Computed values

With GGA-PBEsol, we obtain for the Nb<sub>2</sub>CN (11-20) surface (P3m1, no. 156) (4.9 Å thick film) a D(E) averaged from about 0.2 eV below to about 0.2 eV above E<sub>F</sub> of 0.367 states/eV per atom. Experimentally, MnS (α, Fm-3m) has an ordered moment of 5 μB (for Mn, 4.2 K). Calculations on MnS (Fm-3m, no. 225) with GGA-PBEsol yield a D(E) averaged from about 0.2 eV below to about 0.2 eV above E<sub>F</sub> of 0.672 states/eV per atom, a Fermi velocity averaged over the Fermi surface of 6.022 10⁵ m/s, a near-E<sub>F</sub> spin polarization of -26.86 % and a highest spin moment of any atom of 3.662 μ_B. Calculations on the SnSi<sub>2</sub>CGe<sub>2</sub> (100) surface (Imm2, no. 44) (7.2 Å thick film) with optB88-vdW yield a D(E) averaged from about 0.2 eV below to about 0.2 eV above E<sub>F</sub> of 0.265 states/eV per atom. Calculations on RuO2 (P42/mnm) with GGA-PBE yield a D(E) averaged from about 0.2 eV below to about 0.2 eV above E<sub>F</sub> of 0.565 states/eV per atom.